compound; case; method; result
GaN; Sr-for-Ga substitution, charge 0, spin 1/2, about Cs symmetry, nucleus: Ga with 4 N at 1.93 to 1.95 Å, 3.29 Å from the atom with the most spin; HSE06; "nuclear quadrupole coupling constant (NQCC) of gallium-69 -4.45 MHz; asymmetry parameter η 0.62; spin density integrated over the atom's Voronoi cell -0.002 electrons; PAW-sphere p spin population of the atom -0.001 electrons"
beta-Ga2O3; complex of a Sn-for-Ga substitution and a Fe-for-Ga substitution, charge +1, spin 5/2, on the Ga site with 6 O at a mean 2.00 Å and the Ga site with 6 O at a mean 2.00 Å, about C1 symmetry, nucleus: Ga with 4 O at 1.83 to 1.86 Å, 3.26 Å from the atom with the most spin; HSE06; "nuclear quadrupole coupling constant (NQCC) of gallium-69 14.2 MHz; asymmetry parameter η 0.52; spin density integrated over the atom's Voronoi cell 0.006 electrons; atomic s spin population ρs (PAW sphere) 0.001 electrons; PAW-sphere p spin population of the atom 0.003 electrons; Nd↑ − Nd↓ in the atom's PAW sphere 0.003 electrons"